DFT results

formula & symmetry & case & functional & theoretical VBM–CBM gap [eV] & observed \\
\hline
K2NaCl3 & No. 164 & biaxially strained by -1.2% in the (0001) plane & DFT-PBEsol & 4.86 & - \\
cubic BaTiO3 & - & - & DFT-PBE & 1.77 & band gap 3.41 eV (thermal gap from high-temperature equilibrium conductivity (above 600 C), conductivity minimum vs PO2) \\
ordered ScGe0.5Si0.5 & No. 38 & +1% biaxial (001) strain at constant perpendicular cell length & DFT-PBE & 0.00 & - \\
Ag2AuBr3 & No. 164 & - & DFT-PBEsol & 0.00 & - \\